Calculated properties

crystal, space group, theory, lowest optical phonon frequency at Γ (imaginary shown as negative) [cm-1]
Mo3B4, #71, GGA-PBEsol, 103.5
Nb4MgC2As, #187, PET-OMAD-S (machine-learned potential), 82.37
CaAl2As2, #166, PET-OMat-S (machine-learned potential), 88.91
ordered Sn2CdS1.5Te1.5, #156, PET-OMat-S (machine-learned potential), -53.60